According to HSE06 + spin-orbit coupling, potassium niobium sulfide (KNbS2) (P6_3/mmc) has an intrinsic a-axis thermopower at 600 K of -196 μV K⁻¹ and a thermopower S (undoped, c direction, 600 K) of 373 μV K⁻¹.
According to HSE06 + spin-orbit coupling, iridium silicide (Ir4Si5) (P2_1/m) has a thermopower S (undoped, T = 300 K) of -1 μV K⁻¹.